DFT results

According to GGA-PBEsol, Sc<sub>4</sub>AlInN<sub>6</sub> [C2/m, No. 12] (+1% [010] uniaxial strain, lateral dimensions fixed) has a calculated electronic band gap of 0.86 eV.
At the GGA-PBE level, Bi<sub>3</sub>AsO<sub>7</sub> [P-1, No. 2] (under biaxial strain of +1% in the (001) plane) shows a unit-cell parameter a of 6.513 Å, a length of lattice vector b of 7.213 Å, a unit-cell parameter c of 7.532 Å, a ρ of 8.207 g/cm³, an average nearest-neighbor distance of 2.009 Å and a shortest As–neighbor distance in the first coordination shell of 1.842 Å.